## La2CuAgAs2O2 in P-4m2
r²SCAN results
plasma energy ħω_p: 2.97 eV
square root of the mean-square Fermi velocity: 3.65 ×10⁵ m/s
figure of merit ρ0λ: 21.4 ×10⁻¹⁶ Ω m²
plasma frequency along the direction where it is lowest: 1.10 eV
largest intraband plasma frequency: 3.55 eV
ρ0λ along the best axis: 15.1 ×10⁻¹⁶ Ω m²

## orthorhombic SrPdZn2 in Cmcm
r²SCAN results
plasma energy ħω_p: 4.69 eV
square root of the mean-square Fermi velocity: 5.84 ×10⁵ m/s
figure of merit ρ0λ: 15.1 ×10⁻¹⁶ Ω m²
plasma frequency along the direction where it is lowest: 3.38 eV
largest intraband plasma frequency: 5.32 eV
ρ0λ along the best axis: 11.8 ×10⁻¹⁶ Ω m²

## Y4GaSe2S in P2/m
r²SCAN results
plasma energy ħω_p: 3.64 eV
square root of the mean-square Fermi velocity: 5.77 ×10⁵ m/s
figure of merit ρ0λ: 22.9 ×10⁻¹⁶ Ω m²
plasma frequency along the direction where it is lowest: 3.32 eV
largest intraband plasma frequency: 3.90 eV
ρ0λ along the best axis: 20.8 ×10⁻¹⁶ Ω m²

## Y4Co3Ge8 in Pmm2
r²SCAN results
plasma energy ħω_p: 3.79 eV
square root of the mean-square Fermi velocity: 4.60 ×10⁵ m/s
figure of merit ρ0λ: 16.6 ×10⁻¹⁶ Ω m²
plasma frequency along the direction where it is lowest: 1.50 eV
largest intraband plasma frequency: 4.79 eV
ρ0λ along the best axis: 10.6 ×10⁻¹⁶ Ω m²

## CuAgSn4 in C2/c
r²SCAN results
plasma energy ħω_p: 5.15 eV
square root of the mean-square Fermi velocity: 7.86 ×10⁵ m/s
figure of merit ρ0λ: 15.8 ×10⁻¹⁶ Ω m²
plasma frequency along the direction where it is lowest: 3.94 eV
largest intraband plasma frequency: 6.44 eV
ρ0λ along the best axis: 10.6 ×10⁻¹⁶ Ω m²

## orthorhombic NiPt2B in Pnma
r²SCAN results
plasma energy ħω_p: 3.71 eV
square root of the mean-square Fermi velocity: 3.35 ×10⁵ m/s
figure of merit ρ0λ: 13.3 ×10⁻¹⁶ Ω m²
plasma frequency along the direction where it is lowest: 3.55 eV
largest intraband plasma frequency: 3.82 eV
ρ0λ along the best axis: 11.9 ×10⁻¹⁶ Ω m²

## monoclinic Sr2CaBiO6 in P21/c
r²SCAN results
plasma energy ħω_p: 0.65 eV
square root of the mean-square Fermi velocity: 0.79 ×10⁵ m/s
figure of merit ρ0λ: 98.3 ×10⁻¹⁶ Ω m²
plasma frequency along the direction where it is lowest: 0.56 eV
largest intraband plasma frequency: 0.74 eV
ρ0λ along the best axis: 80.9 ×10⁻¹⁶ Ω m²

## monoclinic Zr4Nb2Ge3C3 in C2/c
r²SCAN results
plasma energy ħω_p: 3.82 eV
square root of the mean-square Fermi velocity: 4.71 ×10⁵ m/s
figure of merit ρ0λ: 17.1 ×10⁻¹⁶ Ω m²
plasma frequency along the direction where it is lowest: 2.73 eV
largest intraband plasma frequency: 4.35 eV
ρ0λ along the best axis: 13.6 ×10⁻¹⁶ Ω m²

## tetragonal CrPdPt6 in P4/mmm
r²SCAN results
plasma energy ħω_p: 5.20 eV
square root of the mean-square Fermi velocity: 3.55 ×10⁵ m/s
figure of merit ρ0λ: 7.27 ×10⁻¹⁶ Ω m²
plasma frequency along the direction where it is lowest: 4.45 eV
largest intraband plasma frequency: 5.54 eV
ρ0λ along the best axis: 6.60 ×10⁻¹⁶ Ω m²

## monoclinic Ti4Ta2Si3C3 in C2/c
r²SCAN results
plasma energy ħω_p: 4.80 eV
square root of the mean-square Fermi velocity: 5.69 ×10⁵ m/s
figure of merit ρ0λ: 13.2 ×10⁻¹⁶ Ω m²
plasma frequency along the direction where it is lowest: 3.85 eV
largest intraband plasma frequency: 5.22 eV
ρ0λ along the best axis: 11.7 ×10⁻¹⁶ Ω m²

## InAlSe2 in I4/mcm
r2SCAN+rVV10 results
plasma energy ħω_p: 1.56 eV
square root of the mean-square Fermi velocity: 6.60 ×10⁵ m/s
figure of merit ρ0λ: 152 ×10⁻¹⁶ Ω m²
plasma frequency along the direction where it is lowest: 1.02 eV
largest intraband plasma frequency: 2.28 eV
ρ0λ along the best axis: 89.9 ×10⁻¹⁶ Ω m²

## CaMgZnIn in F-43m
r²SCAN results
plasma energy ħω_p: 6.06 eV
square root of the mean-square Fermi velocity: 11.1 ×10⁵ m/s
figure of merit ρ0λ: 14.9 ×10⁻¹⁶ Ω m²